Simulation summary

uncovered, distorted (100) face of TaN in its cubic phase, surface Ta atom (bonded to 5 N, and to Si of the adsorbate; 0.6 Å below the adsorbate-free surface's top heavy atom) beside reacted SiMe3(NHSiMe3) (split into C3H10NSi (on Ta) and C3H9Si (on Ta)), 0.65 nm⁻² coverage / PBEsol ΔSCF on r2SCAN+rVV10 geometries (remark: its lab check passed, but had no case like this; the thin slab distorts; the surface is metastable, as it has a lower form; the slab is probably too thin, so it may be 0.4 eV off; other products may be lower) / Ta 4f7/2 relative binding energy (substrate line set to zero): -0.42 eV
OH-terminated α-cristobalite SiO2(101) bearing 4.9 single Si–OH groups per square nanometer, Ta atom (in Cl4Ta; bonded to 4 Cl, and to 2 O of the surface) of the adsorbed product of the step O-H* + TaCl5 → O-TaCl4* + HCl, 0.61 nm⁻² coverage / HSE06 ΔSCF on r2SCAN+rVV10 geometries (remark: not checked against measurements; the product may have lower forms; less sure for a transition metal in a compound) / Ta 4f7/2 binding energy shift relative to Ta bonded to 5 Cl in gas-phase TaCl5: -0.68 eV
Mo(110) slab with a p(2×1) array of O adatoms in threefold-coordinated hollows (½ monolayer), Ta atom (bonded to 5 Cl, and to O of the surface) of intact adsorbed TaCl5, 0.89 nm⁻² coverage / RPBE ΔSCF on r2SCAN+rVV10 geometries (remark: not checked against measurements; at best metastable, as a reacted form is lower; less sure for a transition metal in a compound) / Ta 4f7/2 chemical shift from tantalum bonded to 5 Cl in the free TaCl5 molecule, vacuum-referenced by adding the adsorbate-free surface's work function: -3.39 eV
(0001)-oriented α-Al2O3 with its surface hydroxylated to 15.3 bridging OH per nm², Ta atom (in Cl4Ta; bonded to 4 Cl, and to 3 O of the surface) of the adsorbed product of the step O-H* + TaCl5 → O-TaCl4* + HCl, 0.73 nm⁻² coverage / r2SCAN ΔSCF on r2SCAN+rVV10 geometries (remark: not checked against measurements; the product may have lower forms; less sure for a transition metal in a compound) / Ta 4f7/2 binding energy shift relative to Ta bonded to 5 Cl in gas-phase TaCl5: -2.96 eV / initial-state component of the Ta 4f7/2 binding energy shift with respect to Ta coordinated by 5 Cl atoms in gaseous TaCl5: -1.93 eV / Ta 4f7/2 BE shift due to final-state effects, referenced to Ta with 5 bonded Cl neighbors in TaCl5 vapor: -1.03 eV